DFT results

Task: estimate the r2SCAN+rVV10 result for a freestanding ZrO<sub>2</sub> membrane with (111) faces and 5 cation layers, derived from the polar oIII polymorph (Pca2_1) (substitutional N (positive side) and F (negative side) on O sites, 1 of each per 46 Å², polar c-axis) (remark: not checked against measurements).
Answer: effective coordination number (ECoN) of cation layer 1 from the positive polar face 5.5, effective coordination number (ECoN) of cation layer 2 from the positive polar face 6.7, effective coordination number (ECoN) of cation layer 3 from the positive polar face 6.7, effective coordination number (ECoN) of cation layer 4 from the positive polar face 6.7 and effective coordination number (ECoN) of cation layer 5 from the positive polar face 5.8

Task: estimate the r2SCAN+rVV10 result for a T-phase (P42/nmc) HfO<sub>2</sub> (101) film with 3 layers of metal ions and vacuum on both sides (planes indexed in a 3.6 Å × 3.6 Å × 5.2 Å cell, no surface passivation, after in-plane cell relaxation, using pre-relaxation areas) (remark: not checked against measurements; the film left that phase as it relaxed, and what it became depends on the search).
Answer: mean effective coordination number CN_eff for cation plane 1 from the top surface and its counterpart from the bottom surface 6.9 and mean effective coordination number CN_eff for cation plane 2 from the top surface and its counterpart from the bottom surface 7.9

Q: What does r2SCAN+rVV10 give for a T-phase (P42/nmc) Hf<sub>0.5</sub>Zr<sub>0.5</sub>O<sub>2</sub> (110) film with 6 layers of metal ions and vacuum on both sides (indices based on a 3.6 × 3.6 × 5.2 Å unit cell, alternating Hf/Zr layers, 2 NH substituted for O per 26 Å² on each side) (remark: not checked against measurements; it may have no barrier to the lower form; only metastable)?
A: The mean effective coordination number CN_eff for cation plane 1 from the top surface and its counterpart from the bottom surface is 4.9, the mean effective coordination number CN_eff for cation plane 2 from the top surface and its counterpart from the bottom surface is 6.6 and the mean effective coordination number CN_eff for cation plane 3 from the top surface and its counterpart from the bottom surface is 6.6.